Simulation summary

B11C58N11 in Pm by r²SCAN+rVV10 → calculated monolayer E_g,dir − E_g 0.00 eV, monolayer ionization potential 4.18 eV, ΔE_vac across an isolated layer 0.00 eV, calculated E_g(monolayer) − E_g(bulk) 0.05 eV, net magnetic moment per unit area of a freestanding monolayer 0 μB per nm²
K2MoTe4 (potassium molybdenum telluride) in I-42m by PBE → calculated monolayer E_g,dir − E_g 0.00 eV, monolayer ionization potential 5.23 eV, ΔE_vac across an isolated layer 0.00 eV, calculated E_g(monolayer) − E_g(bulk) 0.95 eV, net magnetic moment per unit area of a freestanding monolayer 0 μB per nm²
SbSiTe3 in R-3 by r²SCAN+rVV10 → calculated monolayer E_g,dir − E_g 0.24 eV, monolayer ionization potential 5.12 eV, ΔE_vac across an isolated layer 0.00 eV, calculated E_g(monolayer) − E_g(bulk) 0.61 eV, net magnetic moment per unit area of a freestanding monolayer 0 μB per nm²
W2TeSeS2 in Pm by r²SCAN+D4 → calculated monolayer E_g,dir − E_g 0.12 eV, monolayer ionization potential 5.39 eV, ΔE_vac across an isolated layer 1.19 eV, calculated E_g(monolayer) − E_g(bulk) 0.63 eV, net magnetic moment per unit area of a freestanding monolayer 0 μB per nm²
indium oxybromide in Pmmn by vdW-DF3-opt2 → calculated monolayer E_g,dir − E_g 0.10 eV, monolayer ionization potential 7.31 eV, ΔE_vac across an isolated layer 0.00 eV, calculated E_g(monolayer) − E_g(bulk) 0.37 eV, net magnetic moment per unit area of a freestanding monolayer 0 μB per nm²
TlAuO (thallium gold oxide) in Fmmm by rev-vdW-DF2 → calculated monolayer E_g,dir − E_g 0.32 eV, monolayer ionization potential 4.51 eV, ΔE_vac across an isolated layer 0.00 eV, calculated E_g(monolayer) − E_g(bulk) 2.17 eV, net magnetic moment per unit area of a freestanding monolayer 0 μB per nm²
β-zirconium nitride bromide by r²SCAN+D3 → calculated monolayer E_g,dir − E_g 0.41 eV, monolayer ionization potential 6.58 eV, ΔE_vac across an isolated layer 0.00 eV, calculated E_g(monolayer) − E_g(bulk) 0.21 eV, net magnetic moment per unit area of a freestanding monolayer 0 μB per nm²
boron oxyfluoride in Pmn2_1 by r²SCAN+D4 → calculated monolayer E_g,dir − E_g 0.00 eV, monolayer ionization potential 10.78 eV, ΔE_vac across an isolated layer 0.00 eV, calculated E_g(monolayer) − E_g(bulk) 0.08 eV, net magnetic moment per unit area of a freestanding monolayer 0 μB per nm²
Be2(BH4)F3 in P2_1, orbitals: B Be F H by r²SCAN+rVV10 → calculated monolayer E_g,dir − E_g 0.02 eV, monolayer ionization potential 8.67 eV, ΔE_vac across an isolated layer 0.00 eV, calculated E_g(monolayer) − E_g(bulk) 0.02 eV, net magnetic moment per unit area of a freestanding monolayer 0 μB per nm²
BeGeF4 in P2_1/m by r²SCAN+rVV10 → calculated monolayer E_g,dir − E_g 0.07 eV, monolayer ionization potential 7.49 eV, ΔE_vac across an isolated layer 0.00 eV, calculated E_g(monolayer) − E_g(bulk) 0.17 eV, net magnetic moment per unit area of a freestanding monolayer 0 μB per nm²
CdMoO3(SeO3) in P2_1 by r²SCAN+rVV10 → calculated monolayer E_g,dir − E_g 0.14 eV, monolayer ionization potential 8.69 eV, ΔE_vac across an isolated layer 0.00 eV, calculated E_g(monolayer) − E_g(bulk) 0.16 eV, net magnetic moment per unit area of a freestanding monolayer 0 μB per nm²
RbKO in R-3m by r²SCAN+rVV10 → calculated monolayer E_g,dir − E_g 0.29 eV, monolayer ionization potential 1.55 eV, ΔE_vac across an isolated layer 0.00 eV, calculated E_g(monolayer) − E_g(bulk) -0.87 eV, net magnetic moment per unit area of a freestanding monolayer 0 μB per nm²
IrSeBr in C2/m by r²SCAN+D4 → calculated monolayer E_g,dir − E_g 0.00 eV, monolayer ionization potential 5.49 eV, ΔE_vac across an isolated layer 0.00 eV, calculated E_g(monolayer) − E_g(bulk) 0.43 eV, net magnetic moment per unit area of a freestanding monolayer 0 μB per nm²
CdI2-type vanadium diiodide by r²SCAN+rVV10 → calculated monolayer E_g,dir − E_g 0.00 eV, monolayer ionization potential 5.27 eV, ΔE_vac across an isolated layer 0.00 eV, calculated E_g(monolayer) − E_g(bulk) 0.11 eV, net magnetic moment per unit area of a freestanding monolayer 0 μB per nm²
orthorhombic tin(II) selenide in Pnma by optB86b-vdW → calculated monolayer E_g,dir − E_g 0.05 eV, monolayer ionization potential 4.47 eV, ΔE_vac across an isolated layer 0.00 eV, calculated E_g(monolayer) − E_g(bulk) 0.45 eV, net magnetic moment per unit area of a freestanding monolayer 0 μB per nm²
Si2O3Cl2 in P321 by optB86b-vdW → calculated monolayer E_g,dir − E_g 0.00 eV, monolayer ionization potential 8.19 eV, ΔE_vac across an isolated layer 0.00 eV, calculated E_g(monolayer) − E_g(bulk) 0.34 eV, net magnetic moment per unit area of a freestanding monolayer 0 μB per nm²